Computed values

When one Au atom on a free-standing 1H-WS₂ monolayer with an S tetravacancy, two adjacent sites vacant in both the top and bottom faces is calculated with HSE06+rVV10 on r2SCAN+rVV10 geometries (remark: the same calculation in r2SCAN+rVV10 missed its lab check; a lower state that displaces an atom of the sheet isn't counted), the E_ads at the most favorable site, referenced to the isolated atom, positive for binding is 3.40 eV and the energy of the most strongly bound site measured from the adatom state on the pristine sheet is -2.67 eV.
We ran harmonic transition-state theory on rev-vdW-DF2 on the conversion of surface-bound Al(CH₃)₃Cl and RuCl(CO)₃ into surface-bound Ru(CH₃)Cl(CO)₃ and Al(CH₃)₂Cl on Ru(0001) (remark: this method missed its lab check on barriers; close to its periodic image, so may depend on the cell's size; the barrier may be far too high, as the path may not begin at the reactant's lowest pose; the path may not begin at the reactant's pose; only an estimate, as no saddle converged) and found that its log10 of the backward rate constant in site⁻¹ s⁻¹ at 300 °C and unit coverages is 0.4.